Computed values

trigonal In2GaP2Bi in P3m1, No. 156 by PET-MAD-S 1.6 (machine-learned potential) -> stiffness matrix element C44 24.72 GPa, Poisson's ratio from the Hill-averaged bulk and shear moduli 0.284, longitudinal wave velocity of the polycrystalline aggregate 4.032 km/s, speed of sound (shear waves, polycrystal) 2.215 km/s, Debye temperature from elastic wave velocities 243.2 K
MoGeSi in I4mm by SevenNet-0 (machine-learned potential) -> stiffness matrix element C44 49.33 GPa
LiAlSn2O6 in R3 by rigid-ion Morse (force field) -> stiffness matrix element C44 56.82 GPa, Poisson's ratio from the Hill-averaged bulk and shear moduli 0.313, longitudinal wave velocity of the polycrystalline aggregate 6.796 km/s, speed of sound (shear waves, polycrystal) 3.547 km/s, Debye temperature from elastic wave velocities 538.6 K
W2MoN3 in P-6m2 by MACE-MPA-0 (machine-learned potential) -> stiffness matrix element C44 189.7 GPa